Computed values

[LDA] MgS (F-43m) (remark: doubtful: it includes the strain energy of another functional's geometry): energy relative to the P3m1 structure = 1.86 meV/atom
[DD-RSH-CAM] HfZr3O8 (I-42m), (100) plane strained biaxially by +1.5%: onset of strong absorption (10 per μm) = 6.942 eV, reflectance at 589 nm = 12.24 %, refractive index at 589 nm = 2.076, extinction coefficient at 589 nm = 0.000, refractive index at 193 nm = 2.543, extinction coefficient at 193 nm = 0.000
[PBEsol] Mg3RuPd2InPb2 (Amm2): volume = 19.1 Å³ per atom
[PBEsol] Rb2AgAsF6 (Fm-3m): volume = 17.3 Å³ per atom
[LDA] Mg4Pt2GaPb (P-6m2): density of states within about 0.2 eV of the Fermi level = 0.208 states/eV per atom
[HSE06] Hf2TiSi2 (C2/m): volume = 17.4 Å³ per atom
[revPBE0] C4H5ClN2O4 (P21/c), at 4.5 GPa: computed smallest direct gap = 5.647 eV
[rev-vdW-DF2] O1-NiO2 (remark: doubtful: it relaxed to a cell whose proportions differ from the given one's by over 8%): hole mass (harmonic mean over directions) = 3.396 m_e